Calculated properties

[CCSD(T)//ωB97X-D3(BJ)] gaseous CuCp(N2), name: (cyclopentadienyl)(dinitrogen)copper (remark: not checked against measurements; a structure keeps a stray imaginary mode): adiabatic ionization energy = 7.68 eV
[HSE06] oxygen vacancy (V_O) close to the interface between amorphous La₂O₃ and amorphous SiO₂, 3.1 Å into the amorphous La2O3 from interface 1, at a site bonded to 4 La (remark: one site in one model; the glass itself may hold the carrier; a lower structure may be missing; this method missed its lab check): E_t − E_v (+2/+1), a-La₂O₃ = 3.81 eV, E_C − E_t (+2/+1, a-La₂O₃) = 0.91 eV, E_t − E_v (+2/+1), a-SiO₂ = 5.92 eV, E_C − E_t (+2/+1, a-SiO₂) = 1.55 eV
[harmonic transition-state theory on optB88-vdW//rev-vdW-DF2] Si₃H₈(ads) → SiH₃SiH₂(ads) + SiH₃(ads) on Si-terminated WSi₂(112) (tetragonal phase) precovered with 12.9×10¹⁴ O atoms/cm², 1.24 nm² cell (remark: the same calculation in rev-vdW-DF2 missed its lab check on clean surfaces' barriers; the surface itself rearranges; it may split as it lands; the layer rearranges into a higher form than its reference, and a lower one may exist; may include a further rebuilding of the surface; a lower path may have been missed; no saddle, and the path may rise further): log10 of the forward rate coefficient in s⁻¹ at 200 °C = -22.1, log10 of the forward rate coefficient in s⁻¹ at 300 °C = -16.0, log10 of the forward rate coefficient in s⁻¹ at 400 °C = -11.7
[DD-PBE0 on HSE06 geometries] α-germanium, vacancy–In complex (V_Ge–In_Ge), at the measured lattice, charge -2, spin 1/2, about C2h symmetry, nucleus: Ge with 4 Ge at 2.44 to 2.46 Å, 2.46 Å from the atom with the most spin, mean of 4 alike (remark: probably depends on the cell's size; sensitive to the k-mesh): N↑ − N↓ in the atom's Voronoi cell = 0.021 electrons
[binary-encounter-Bethe (BEB) theory on G0W0 levels//ωB97X-D3(BJ)] gaseous GeMe2(tBu), name: (tert-butyl)dimethylgermanium (remark: not checked against measurements): total electron ionization cross section at 50 eV = 21.9 Å², total electron ionization cross section at 70 eV = 22.7 Å², total electron ionization cross section at 100 eV = 21.6 Å², total electron ionization cross section at 200 eV = 16.6 Å², total electron ionization cross section at 500 eV = 9.51 Å², total electron ionization cross section at 1000 eV = 5.70 Å²
[optB88-vdW//rev-vdW-DF2] CH₃OH on Ir(111) in the presence of preadsorbed acac (1.9 ligands/nm²), 1.61 nm² cell, acac: acetylacetonate (remark: the same calculation in rev-vdW-DF2 missed its lab check on clean surfaces; the clean surface's cell may differ in width): E_ads − E_ads(clean surface), positive if weaker = -0.13 eV
[r2SCAN+rVV10] Si0.5Ge0.5(100)-(2×1), with one H on each dimer atom, etch step (*Ge)(*Si)(*SiH)GeH + H2O(g) → (*Si)(*SiH)GeH(OH) + *GeH (H2O breaking the Ge-Ge back bond), at the Ge that starts bonded to H at 1.54, Si at 2.40, Si at 2.46 and Ge at 2.44 Å, whose 2.44 Å bond breaks, 1.22 nm² cell (remark: its k-points omit Γ, so the gap may be too wide; one random arrangement of the alloy): calculated gap between the highest occupied and lowest unoccupied levels of the thin slab before reaction, including surface states = 1.68 eV, calculated HOMO–LUMO gap of the thin slab at the transition state, including surface states = 1.50 eV, calculated band gap of the thin slab with adsorbed products, including surface states = 1.78 eV
[DD-r2SCAN] β-Si3N4 (P63/m), C on Si's site, net spin 0 μB at charge -2 and 1 μB at charge -3 (remark: one charge is never the lowest (negative U); one vibration describes it poorly; such values missed their lab check): Huang–Rhys factor in charge state -2, starting from the geometry of charge state -3 = 28, energy of the effective phonon mode at charge -2, 1D configuration coordinate for the -2/-3 transition = 60 meV, energy of the effective phonon mode at charge -3, 1D configuration coordinate for the -2/-3 transition = 56 meV, emission bandwidth at 0 K for hole capture by a center of charge -3 = 0.42 eV